baddeleyite (ZrO2), Ge_Zr–Ta_Zr center, charge 0, spin 1/2, about C1 symmetry, nucleus: O with 1 Ta at 2.07 Å and 2 Zr at 2.12 to 2.20 Å, 2.61 Å from the atom with the most spin by HSE (remark: this charge is never the stable one) -> p-projected spin magnetization within the atom's PAW sphere 0.036 electrons